DFT results

r2SCAN meta-GGA run on Cu₃Hg₃AgPt [#47] (remark: doubtful: the cell and its end members may not have kept one structure) finished: ΔE_mix vs. Pmmm PtHg₄Cu₃ and Pmmm PtAg₄Cu₃ = -9.204 meV/atom